Simulation summary

When a neutral vacancy on the chlorine sublattice (V_Cl) (5-fold site) in tetragonal Cs2InCl5 [I4mm] (cell size N_atoms = 32) is calculated with r²SCAN, the mean outward displacement of first-shell atoms from the defect site is -0.110 Å and the max. displacement of host atoms is 0.526 Å.

We ran r²SCAN on a neutral vacancy on the cesium sublattice (V_Cs) in cubic Cs2LiYI6 [Fm-3m] (cell size N_atoms = 40) and found that its mean outward displacement of first-shell atoms from the defect site is 0.075 Å and its max. displacement of host atoms is 0.075 Å.

When a neutral vacancy on the antimony sublattice (V_Sb) (site 3 of 4) in tetragonal In3Ga4Sb7 [I-4m2] (cell size N_atoms = 28) is calculated with r²SCAN, the mean outward displacement of first-shell atoms from the defect site is -0.163 Å and the max. displacement of host atoms is 0.222 Å.

When a neutral copper-on-nickel antisite (Cu_Ni) in rhombohedral CoNiCu2 [R3m] (cell size N_atoms = 36) is calculated with PBEsol, the mean outward displacement of first-shell atoms from the defect site is 0.012 Å and the max. displacement of host atoms is 0.015 Å.